First-principles data

Ir₆Zn₃AlGa₂ (Immm)
functional: DFT (r2SCAN)
average bond length from Al to its 8 closest atoms: 2.601 Å